| crystal | case | method | result |
|---|---|---|---|
| layered hexagonal phase of GaN containing strontium at 16.7% and germanium at 16.7% of the cation sites, constrained to stay flat | stress-free, one quasi-random Ga32Sr8Ge8N48 cell | r2SCAN+rVV10 | mean net Bader charge of Ga 1.62 e; mean net Bader charge of Sr 1.45 e; mean net Bader charge of Ge 2.02 e; mean net Bader charge of N -1.66 e |
| In-substituted GaN in the layered hexagonal phase, kept flat, with In at 16.7% cation-site occupancy | clamped to the wurtzite phase's (0001) plane at +1% biaxial strain, one quasi-random Ga40In8N48 cell | r2SCAN+rVV10 | mean net Bader charge of Ga 1.69 e; mean net Bader charge of In 1.65 e; mean net Bader charge of N -1.68 e |
| zinc blende GaN co-doped with 16.7% Be and 16.7% Si on the cation sites | stress-free, one quasi-random Ga32Be8Si8N48 cell | r2SCAN+rVV10 | mean net Bader charge of Ga 1.65 e; mean net Bader charge of Si 3.15 e; mean net Bader charge of Be 1.73 e; mean net Bader charge of N -1.91 e |
| layered hexagonal phase of GaN containing magnesium at 8.33% and zirconium at 8.33% of the cation sites, constrained to stay flat | clamped to the wurtzite phase's (0001) plane at -2% biaxial strain, one quasi-random Ga40Mg4Zr4N48 cell | r2SCAN+rVV10 | mean net Bader charge of Ga 1.68 e; mean net Bader charge of Mg 1.70 e; mean net Bader charge of Zr 2.32 e; mean net Bader charge of N -1.73 e |